Relaxed structures from a DFT study of a Si vacancy near the interface of pseudomorphic Si0.5Ge0.5 on Si(001)

They can include metastable forms and reference structures, such as a clean host or a free molecule. Learned potentials proposed many of the starting structures, and made any amorphous part.

A periodic cell (Ge60Si179, charge -3, net moment 1 μB), relaxed in r2SCAN:
239
Lattice="12.174 0 0 0 12.174 0 0 0 33.1968" pbc="T T T"
Ge 7.916 0.599 0.695
Si 11.596 1.821 0.678
Si 3.05 3.027 0.733
Si 6.679 4.269 0.675
Ge 10.35 5.475 0.673
Ge 1.84 6.676 0.72
Si 5.473 7.972 0.691
Ge 9.124 9.167 0.706
Ge 0.636 10.315 0.702
Si 4.275 11.578 0.727
Ge 0.022 0.021 2.119
Si 3.649 1.209 2.119
Ge 7.245 2.453 2.115
Ge 10.992 3.627 2.108
Si 2.41 4.817 2.119
Ge 6.071 6.111 2.059
Ge 9.78 7.318 2.139
Si 1.224 8.499 2.134
Si 4.891 9.766 2.103
Si 8.477 10.962 2.135
Si 1.857 0.617 3.525
Si 5.438 1.792 3.527
Ge 9.118 3.042 3.534
Si 0.618 4.26 3.53
Ge 4.223 5.476 3.51
Ge 7.891 6.729 3.539
Si 11.629 7.881 3.53
Ge 3.052 9.152 3.52
Si 6.676 10.363 3.522
Ge 10.313 11.557 3.519
Si 0.006 6.062 4.902
Si 3.631 7.303 4.914
Si 7.269 8.559 4.912
Ge 10.976 9.697 4.922
Si 2.452 11.003 4.917
Si 6.066 12.17 4.913
Ge 9.707 1.208 5.006
Ge 1.204 2.426 4.957
Ge 4.846 3.616 4.957
Ge 8.479 4.869 4.982
Si 7.83 0.611 6.347
Ge 1.825 6.658 6.328
Ge 5.454 7.897 6.309
Ge 9.101 9.085 6.343
Ge 0.628 10.417 6.349
Si 4.25 11.594 6.293
Si 11.554 1.816 6.395
Si 3.015 3.053 6.381
Si 6.665 4.214 6.375
Ge 10.373 5.476 6.369
Si 7.236 2.406 7.741
Ge 4.826 9.771 7.719
Ge 8.521 10.98 7.747
Si 12.156 0.033 7.802
Ge 3.63 1.209 7.762
Si 10.96 3.622 7.752
Si 2.435 4.844 7.768
Ge 6.051 6.04 7.78
Si 9.687 7.273 7.784
Ge 1.175 8.518 7.757
Ge 9.095 3.014 9.11
Si 1.792 0.614 9.182
Si 5.454 1.854 9.17
Ge 0.599 4.235 9.182
Si 4.211 5.428 9.183
Si 7.885 6.686 9.155
Ge 11.496 7.897 9.204
Ge 3.007 9.145 9.2
Ge 6.668 10.357 9.178
Si 10.354 11.54 9.16
Ge 6.061 0.047 10.605
Ge 9.705 1.17 10.574
Si 1.233 2.408 10.596
Si 4.793 3.617 10.573
Ge 8.466 4.864 10.559
Si 12.17 6.069 10.591
Ge 3.621 7.254 10.607
Ge 7.269 8.486 10.604
Si 10.882 9.746 10.579
Si 2.366 10.988 10.56
Si 7.894 0.606 12.025
Ge 11.573 1.794 11.992
Si 3.013 3.016 12.005
Ge 6.609 4.22 12.005
Ge 10.329 5.489 11.979
Si 1.783 6.63 11.997
Si 5.438 7.877 12.012
Si 9.089 9.173 11.986
Ge 0.553 10.348 11.966
Ge 4.168 11.583 11.992
Si 3.581 1.212 13.42
Si 7.287 2.402 13.4
Ge 10.921 3.639 13.428
Si 2.401 4.834 13.387
Ge 9.654 7.338 13.406
Ge 1.172 8.468 13.384
Ge 4.816 9.708 13.4
Si 8.512 10.971 13.379
Si 12.124 12.14 13.413
Ge 5.978 6.077 13.474
Ge 1.768 0.528 14.84
Ge 5.438 1.807 14.805
Si 9.058 3.05 14.792
Si 0.607 4.256 14.768
Si 7.852 6.663 14.82
Ge 6.686 10.365 14.794
Si 10.316 11.549 14.768
Si 4.12 5.47 14.881
Ge 11.502 7.933 14.859
Ge 2.995 9.045 14.88
Ge 9.688 1.209 16.175
Ge 1.192 2.45 16.202
Si 4.833 3.66 16.194
Si 8.487 4.856 16.175
Ge 0.011 6.036 16.221
Ge 7.238 8.484 16.23
Si 10.896 9.801 16.219
Si 6.018 12.146 16.232
Si 3.48 7.232 16.351
Ge 2.288 10.831 16.369
Si 6.67 4.271 17.543
Si 7.849 0.58 17.579
Si 11.528 1.836 17.585
Si 3.06 3.034 17.581
Si 10.295 5.479 17.55
Si 5.369 7.881 17.603
Si 9.111 9.115 17.569
Si 4.213 11.509 17.619
Si 1.625 6.782 17.824
Si 0.415 10.141 17.819
Si 3.638 1.199 18.936
Si 7.293 2.444 18.91
Si 10.96 3.679 18.923
Si 2.459 4.869 18.915
Si 6.156 6.108 18.933
Si 10.033 7.4 18.895
Si 8.474 10.931 18.935
Si 12.121 12.168 18.916
Si 4.688 9.66 18.997
Si 0.274 8.209 19.622
Si 8.086 6.762 20.201
Si 1.802 0.583 20.281
Si 5.477 1.829 20.28
Si 9.134 3.062 20.268
Si 0.645 4.272 20.285
Si 4.3 5.5 20.28
Si 2.74 9.028 20.298
Si 6.618 10.307 20.272
Si 10.321 11.57 20.3
Si 0.146 6.286 21.406
Si 11.16 9.664 21.409
Si 9.742 1.239 21.632
Si 1.234 2.431 21.625
Si 4.902 3.671 21.633
Si 8.586 4.927 21.596
Si 3.689 7.335 21.639
Si 7.382 8.524 21.606
Si 2.455 10.94 21.644
Si 6.102 12.17 21.627
Si 10.486 5.582 22.844
Si 9.29 9.14 22.854
Si 7.934 0.614 22.984
Si 11.584 1.843 22.985
Si 3.068 3.052 22.983
Si 6.754 4.291 22.965
Si 1.867 6.687 22.97
Si 5.545 7.919 22.965
Si 0.609 10.378 22.97
Si 4.281 11.576 22.985
Si 0.02 0.016 24.348
Si 3.683 1.23 24.345
Si 7.34 2.457 24.331
Si 11.009 3.73 24.271
Si 2.465 4.879 24.346
Si 6.129 6.099 24.339
Si 9.803 7.328 24.278
Si 1.249 8.536 24.311
Si 4.917 9.743 24.326
Si 8.603 10.934 24.278
Si 1.852 0.626 25.7
Si 5.514 1.847 25.696
Si 9.187 3.086 25.659
Si 0.636 4.277 25.695
Si 4.298 5.485 25.697
Si 7.977 6.712 25.666
Si 11.604 7.929 25.682
Si 3.076 9.138 25.679
Si 6.762 10.349 25.661
Si 10.373 11.579 25.698
Si 6.133 0.002 27.032
Si 9.771 1.247 27.04
Si 8.56 4.886 27.046
Si 3.678 7.314 27.049
Si 7.346 8.527 27.04
Si 2.468 10.964 27.047
Si 1.241 2.451 27.061
Si 4.902 3.663 27.065
Si 0.026 6.105 27.056
Si 10.985 9.748 27.055
Si 7.942 0.629 28.406
Si 11.592 1.836 28.42
Si 3.07 3.059 28.422
Si 6.732 4.272 28.418
Si 10.377 5.488 28.422
Si 1.853 6.71 28.42
Si 5.511 7.917 28.402
Si 9.157 9.141 28.42
Si 0.641 10.361 28.413
Si 4.298 11.573 28.402
Si 0.031 0.009 29.783
Si 3.675 1.221 29.775
Si 7.321 2.438 29.787
Si 10.979 3.658 29.788
Si 2.459 4.883 29.788
Si 6.104 6.092 29.779
Si 9.751 7.309 29.785
Si 1.24 8.538 29.783
Si 4.895 9.741 29.764
Si 8.543 10.974 29.777
Si 9.148 3.043 31.149
Si 0.636 4.261 31.149
Si 11.58 7.924 31.137
Si 3.072 9.141 31.143
Si 6.706 10.36 31.136
Si 10.374 11.579 31.138
Si 1.857 0.612 31.156
Si 5.485 1.836 31.152
Si 4.28 5.488 31.16
Si 7.918 6.704 31.15
Si 9.777 1.223 32.514
Si 1.247 2.437 32.526
Si 4.856 3.65 32.531
Si 8.494 4.858 32.5
Si 0.015 6.094 32.484
Si 3.681 7.324 32.516
Si 7.289 8.531 32.505
Si 10.966 9.749 32.492
Si 2.485 10.962 32.52
Si 6.066 12.169 32.506

A periodic cell (Ge60Si179, charge -2), relaxed in r2SCAN:
239
Lattice="12.174 0 0 0 12.174 0 0 0 33.1968" pbc="T T T"
Ge 7.914 0.599 0.695
Si 11.596 1.821 0.679
Si 3.049 3.027 0.734
Si 6.679 4.269 0.676
Ge 10.35 5.475 0.673
Ge 1.84 6.676 0.719
Si 5.472 7.971 0.691
Ge 9.123 9.166 0.707
Ge 0.635 10.315 0.703
Si 4.274 11.577 0.728
Ge 0.022 0.021 2.119
Si 3.649 1.21 2.119
Ge 7.247 2.454 2.116
Ge 10.992 3.628 2.107
Si 2.411 4.819 2.119
Ge 6.071 6.111 2.059
Ge 9.781 7.317 2.138
Si 1.225 8.498 2.131
Si 4.89 9.765 2.103
Si 8.477 10.962 2.134
Si 1.856 0.615 3.525
Si 5.439 1.792 3.528
Ge 9.12 3.041 3.533
Si 0.619 4.259 3.531
Ge 4.224 5.476 3.51
Ge 7.892 6.728 3.539
Si 11.629 7.88 3.529
Ge 3.052 9.149 3.518
Si 6.676 10.362 3.522
Ge 10.312 11.556 3.52
Si 0.008 6.063 4.904
Si 3.633 7.303 4.915
Si 7.27 8.557 4.912
Ge 10.977 9.697 4.922
Si 2.452 11.002 4.918
Si 6.066 12.169 4.914
Ge 9.708 1.208 5.006
Ge 1.207 2.426 4.957
Ge 4.847 3.616 4.957
Ge 8.481 4.868 4.981
Si 7.832 0.611 6.347
Ge 1.827 6.658 6.329
Ge 5.455 7.896 6.31
Ge 9.102 9.084 6.342
Ge 0.629 10.414 6.349
Si 4.25 11.592 6.294
Si 11.556 1.814 6.393
Si 3.018 3.052 6.381
Si 6.667 4.214 6.374
Ge 10.375 5.474 6.368
Si 7.239 2.406 7.741
Ge 4.827 9.77 7.72
Ge 8.521 10.979 7.746
Si 12.157 0.032 7.801
Ge 3.632 1.209 7.762
Si 10.963 3.621 7.751
Si 2.437 4.844 7.768
Ge 6.053 6.04 7.779
Si 9.69 7.272 7.783
Ge 1.178 8.517 7.757
Ge 9.098 3.013 9.112
Si 1.794 0.612 9.181
Si 5.456 1.852 9.171
Ge 0.602 4.233 9.182
Si 4.214 5.428 9.183
Si 7.888 6.685 9.154
Ge 11.498 7.896 9.203
Ge 3.009 9.144 9.2
Ge 6.669 10.356 9.178
Si 10.355 11.539 9.16
Ge 6.063 0.046 10.605
Ge 9.707 1.169 10.574
Si 1.236 2.406 10.596
Si 4.796 3.617 10.573
Ge 8.469 4.864 10.559
Si -0.001 6.068 10.59
Ge 3.624 7.253 10.607
Ge 7.272 8.485 10.602
Si 10.884 9.745 10.579
Si 2.368 10.987 10.561
Si 7.896 0.605 12.024
Ge 11.576 1.793 11.991
Si 3.016 3.014 12.005
Ge 6.611 4.219 12.004
Ge 10.332 5.488 11.979
Si 1.785 6.629 11.997
Si 5.441 7.876 12.011
Si 9.091 9.172 11.986
Ge 0.554 10.347 11.966
Ge 4.17 11.582 11.992
Si 3.583 1.21 13.42
Si 7.289 2.401 13.399
Ge 10.924 3.639 13.428
Si 2.404 4.833 13.386
Ge 9.656 7.337 13.406
Ge 1.173 8.467 13.383
Ge 4.818 9.707 13.4
Si 8.514 10.97 13.379
Si 12.125 12.14 13.413
Ge 5.981 6.077 13.473
Ge 1.769 0.528 14.84
Ge 5.439 1.806 14.805
Si 9.06 3.049 14.791
Si 0.609 4.255 14.768
Si 7.853 6.663 14.82
Ge 6.687 10.364 14.794
Si 10.317 11.549 14.768
Si 4.122 5.469 14.88
Ge 11.503 7.933 14.858
Ge 2.995 9.045 14.879
Ge 9.689 1.208 16.175
Ge 1.193 2.449 16.202
Si 4.835 3.659 16.193
Si 8.489 4.856 16.175
Ge 0.013 6.035 16.22
Ge 7.239 8.484 16.23
Si 10.896 9.8 16.219
Si 6.019 12.145 16.232
Si 3.481 7.232 16.35
Ge 2.289 10.83 16.369
Si 6.671 4.271 17.542
Si 10.296 5.479 17.55
Si 7.85 0.58 17.579
Si 11.528 1.836 17.585
Si 3.061 3.034 17.581
Si 5.369 7.881 17.603
Si 9.111 9.115 17.569
Si 4.214 11.509 17.618
Si 1.626 6.782 17.823
Si 0.415 10.141 17.818
Si 3.638 1.199 18.936
Si 7.293 2.444 18.91
Si 10.96 3.679 18.923
Si 2.459 4.869 18.915
Si 6.157 6.108 18.933
Si 10.035 7.401 18.894
Si 8.473 10.932 18.936
Si 12.121 12.168 18.917
Si 4.687 9.66 18.996
Si 0.275 8.21 19.619
Si 8.086 6.763 20.202
Si 1.8 0.584 20.28
Si 5.476 1.829 20.28
Si 9.134 3.062 20.268
Si 0.644 4.273 20.285
Si 4.3 5.5 20.28
Si 2.738 9.028 20.299
Si 6.616 10.308 20.272
Si 10.32 11.571 20.301
Si 0.145 6.287 21.406
Si 11.159 9.664 21.409
Si 9.74 1.24 21.632
Si 1.232 2.432 21.625
Si 4.901 3.672 21.634
Si 8.585 4.928 21.597
Si 3.688 7.335 21.639
Si 7.381 8.525 21.606
Si 2.452 10.941 21.644
Si 6.1 12.171 21.627
Si 10.485 5.583 22.844
Si 9.288 9.14 22.854
Si 7.932 0.615 22.984
Si 11.582 1.844 22.985
Si 3.066 3.053 22.984
Si 6.752 4.292 22.965
Si 1.865 6.688 22.97
Si 5.544 7.92 22.964
Si 0.606 10.379 22.971
Si 4.279 11.577 22.985
Si 0.018 0.017 24.348
Si 3.681 1.231 24.345
Si 7.339 2.458 24.331
Si 11.008 3.731 24.272
Si 2.463 4.88 24.346
Si 6.127 6.1 24.339
Si 9.802 7.33 24.278
Si 1.247 8.537 24.311
Si 4.915 9.744 24.326
Si 8.601 10.935 24.278
Si 1.85 0.627 25.7
Si 5.512 1.848 25.696
Si 9.185 3.086 25.659
Si 0.634 4.278 25.696
Si 4.296 5.486 25.697
Si 7.974 6.713 25.666
Si 11.601 7.93 25.682
Si 3.074 9.139 25.679
Si 6.759 10.349 25.66
Si 10.37 11.58 25.698
Si 6.131 0.003 27.032
Si 9.768 1.248 27.041
Si 8.558 4.887 27.046
Si 3.676 7.315 27.049
Si 7.344 8.528 27.04
Si 2.466 10.966 27.046
Si 1.239 2.453 27.061
Si 4.9 3.665 27.066
Si 0.024 6.106 27.057
Si 10.982 9.75 27.056
Si 7.939 0.63 28.408
Si 11.59 1.837 28.421
Si 3.068 3.059 28.423
Si 6.73 4.272 28.419
Si 10.374 5.489 28.423
Si 1.851 6.71 28.421
Si 5.508 7.918 28.402
Si 9.154 9.142 28.421
Si 0.639 10.361 28.413
Si 4.296 11.574 28.401
Si 0.03 0.009 29.783
Si 3.674 1.222 29.774
Si 7.319 2.44 29.788
Si 10.977 3.659 29.789
Si 2.458 4.884 29.788
Si 6.102 6.094 29.779
Si 9.749 7.311 29.786
Si 1.238 8.539 29.783
Si 4.893 9.742 29.764
Si 8.541 10.975 29.778
Si 9.147 3.043 31.149
Si 0.636 4.261 31.149
Si 11.578 7.925 31.138
Si 3.07 9.141 31.142
Si 6.704 10.36 31.136
Si 10.372 11.579 31.139
Si 1.856 0.611 31.155
Si 5.482 1.836 31.153
Si 4.279 5.489 31.159
Si 7.916 6.704 31.15
Si 9.776 1.224 32.515
Si 1.247 2.436 32.526
Si 4.855 3.653 32.532
Si 8.494 4.859 32.501
Si 0.015 6.095 32.484
Si 3.68 7.325 32.516
Si 7.289 8.531 32.506
Si 10.964 9.75 32.494
Si 2.483 10.961 32.521
Si 6.066 12.17 32.507

A periodic cell (Ge60Si179, charge -2), relaxed in r2SCAN:
239
Lattice="12.174 0 0 0 12.174 0 0 0 33.1968" pbc="T T T"
Ge 7.904 0.603 0.695
Si 11.584 1.826 0.68
Si 3.04 3.03 0.734
Si 6.67 4.273 0.677
Ge 10.341 5.479 0.673
Ge 1.83 6.678 0.721
Si 5.463 7.972 0.692
Ge 9.114 9.17 0.706
Ge 0.624 10.318 0.704
Si 4.263 11.579 0.729
Ge 0.021 0.027 2.118
Si 3.65 1.213 2.119
Ge 7.248 2.458 2.116
Ge 10.994 3.634 2.109
Si 2.414 4.821 2.12
Ge 6.073 6.115 2.062
Ge 9.783 7.322 2.138
Si 1.225 8.502 2.133
Si 4.889 9.767 2.104
Si 8.477 10.966 2.134
Si 1.863 0.611 3.524
Si 5.444 1.79 3.528
Ge 9.126 3.04 3.533
Si 0.629 4.254 3.532
Ge 4.231 5.472 3.514
Ge 7.899 6.726 3.539
Si 11.636 7.876 3.53
Ge 3.056 9.144 3.521
Si 6.681 10.358 3.522
Ge 10.317 11.554 3.518
Si 0.028 6.058 4.904
Si 3.647 7.299 4.919
Si 7.284 8.556 4.913
Ge 10.992 9.696 4.92
Si 2.466 10.999 4.918
Si 6.079 12.167 4.913
Ge 9.725 1.207 5.003
Ge 1.228 2.422 4.958
Ge 4.866 3.613 4.96
Ge 8.499 4.868 4.981
Si 7.852 0.604 6.342
Ge 1.848 6.644 6.335
Ge 5.475 7.889 6.312
Ge 9.123 9.079 6.339
Si 4.268 11.584 6.295
Si 11.58 1.803 6.389
Si 3.045 3.039 6.387
Si 6.692 4.207 6.374
Ge 10.402 5.462 6.366
Ge 0.648 10.403 6.35
Si 7.273 2.398 7.739
Si 10.999 3.606 7.749
Ge 4.854 9.765 7.722
Ge 8.553 10.975 7.742
Si 0.012 0.023 7.801
Ge 3.669 1.197 7.772
Si 2.467 4.827 7.776
Ge 6.083 6.032 7.78
Si 9.727 7.264 7.772
Ge 1.207 8.508 7.758
Ge 9.142 2.985 9.107
Si 7.933 6.673 9.14
Si 1.826 0.594 9.183
Si 5.505 1.837 9.178
Ge 0.636 4.207 9.191
Si 4.25 5.408 9.187
Ge 11.532 7.88 9.203
Ge 3.041 9.129 9.204
Ge 6.705 10.352 9.171
Si 10.389 11.526 9.161
Ge 8.524 4.845 10.533
Ge 6.139 0.038 10.62
Ge 9.758 1.15 10.588
Si 1.271 2.376 10.612
Si 4.838 3.596 10.58
Si 0.043 6.052 10.588
Ge 3.664 7.235 10.608
Ge 7.327 8.478 10.577
Si 10.931 9.733 10.578
Si 2.409 10.974 10.563
Ge 11.622 1.744 12.028
Si 3.054 2.984 12.014
Ge 6.685 4.188 11.978
Ge 10.377 5.459 11.967
Si 1.824 6.612 12.001
Si 5.506 7.862 11.979
Si 9.135 9.162 11.978
Ge 0.601 10.328 11.973
Ge 4.229 11.583 11.97
Si 7.981 0.568 12.069
Ge 4.903 9.707 13.341
Si 3.627 1.181 13.433
Si 7.354 2.39 13.405
Ge 10.969 3.616 13.428
Si 2.436 4.806 13.387
Ge 6.064 6.052 13.422
Ge 9.7 7.317 13.372
Ge 1.234 8.455 13.39
Si 8.64 10.931 13.444
Si 0.01 12.088 13.468
Ge 5.489 1.813 14.789
Si 9.128 3.007 14.812
Si 0.644 4.211 14.788
Si 4.215 5.441 14.802
Si 7.913 6.644 14.798
Ge 11.526 7.922 14.829
Ge 3.091 9.106 14.816
Ge 6.746 10.364 14.772
Ge 1.843 0.456 14.887
Si 10.465 11.408 14.912
Ge 9.783 1.149 16.19
Ge 1.226 2.393 16.219
Si 4.861 3.663 16.177
Si 8.533 4.838 16.171
Ge 0.038 6.036 16.184
Si 3.623 7.245 16.181
Ge 7.304 8.481 16.194
Si 6.097 12.169 16.2
Si 11.164 9.646 16.438
Ge 2.313 10.734 16.463
Si 6.687 4.277 17.53
Si 9.163 9.107 17.545
Si 4.275 11.594 17.546
Si 7.907 0.584 17.564
Si 11.625 1.645 17.637
Si 3.046 3.136 17.575
Si 10.347 5.418 17.555
Si 1.738 6.995 17.561
Si 5.419 7.922 17.551
Si 0.889 9.36 18.337
Si 3.637 1.262 18.907
Si 7.296 2.443 18.895
Si 10.975 3.569 18.905
Si 2.381 5.046 18.855
Si 6.066 6.108 18.9
Si 9.74 7.286 18.912
Si 4.85 9.78 18.92
Si 8.539 10.938 18.92
Si 0.1 11.874 18.944
Si 11.62 8.122 20.062
Si 2.843 9.277 20.058
Si 0.598 4.337 20.231
Si 4.213 5.55 20.245
Si 1.799 0.656 20.269
Si 5.461 1.868 20.261
Si 9.118 3.061 20.263
Si 7.895 6.716 20.254
Si 6.692 10.362 20.262
Si 10.355 11.6 20.282
Si 12.171 6.245 21.487
Si 3.555 7.447 21.491
Si 6.078 0.03 21.615
Si 9.719 1.246 21.627
Si 1.209 2.507 21.598
Si 4.844 3.713 21.604
Si 8.51 4.901 21.61
Si 7.29 8.545 21.623
Si 10.918 9.757 21.613
Si 2.441 11.009 21.609
Si 10.366 5.567 22.905
Si 1.803 6.764 22.915
Si 5.405 7.969 22.912
Si 0.592 10.391 22.948
Si 7.896 0.643 22.984
Si 11.558 1.88 22.961
Si 3.029 3.092 22.972
Si 6.676 4.304 22.968
Si 9.11 9.158 22.989
Si 4.251 11.605 22.981
Si 12.162 0.041 24.32
Si 3.642 1.262 24.331
Si 7.283 2.477 24.333
Si 10.954 3.728 24.293
Si 2.415 4.936 24.301
Si 6.043 6.145 24.299
Si 9.725 7.334 24.332
Si 1.199 8.567 24.314
Si 4.857 9.774 24.329
Si 8.503 10.989 24.343
Si 1.813 0.647 25.687
Si 5.464 1.864 25.7
Si 9.127 3.096 25.669
Si 0.599 4.312 25.676
Si 4.238 5.519 25.68
Si 7.884 6.728 25.675
Si 11.555 7.95 25.689
Si 3.026 9.164 25.684
Si 6.679 10.374 25.7
Si 10.338 11.604 25.691
Si 9.731 1.263 27.044
Si 1.206 2.48 27.043
Si 8.499 4.903 27.047
Si 2.424 10.991 27.048
Si 6.071 0.03 27.056
Si 4.853 3.692 27.053
Si 12.162 6.125 27.057
Si 3.636 7.338 27.051
Si 7.294 8.547 27.056
Si 10.945 9.774 27.056
Si 7.903 0.639 28.411
Si 11.56 1.86 28.413
Si 3.032 3.076 28.416
Si 6.682 4.283 28.42
Si 10.332 5.506 28.413
Si 1.817 6.726 28.423
Si 5.465 7.931 28.414
Si 9.119 9.157 28.421
Si 0.603 10.379 28.415
Si 4.247 11.591 28.418
Si 0.003 0.031 29.78
Si 3.639 1.244 29.781
Si 7.288 2.452 29.788
Si 10.947 3.678 29.782
Si 2.429 4.898 29.786
Si 6.072 6.105 29.784
Si 9.723 7.326 29.784
Si 1.211 8.556 29.784
Si 4.86 9.757 29.772
Si 8.512 10.988 29.782
Si 9.123 3.054 31.145
Si 0.61 4.272 31.146
Si 7.894 6.713 31.149
Si 11.556 7.935 31.138
Si 3.044 9.15 31.149
Si 6.68 10.367 31.14
Si 10.35 11.591 31.137
Si 1.829 0.624 31.16
Si 5.458 1.844 31.155
Si 4.254 5.495 31.162
Si 6.05 0.004 32.51
Si 9.76 1.236 32.513
Si 1.228 2.45 32.528
Si 4.842 3.661 32.534
Si 8.481 4.869 32.501
Si 0.001 6.105 32.484
Si 3.664 7.332 32.519
Si 7.274 8.539 32.507
Si 10.951 9.762 32.493
Si 2.467 10.973 32.523
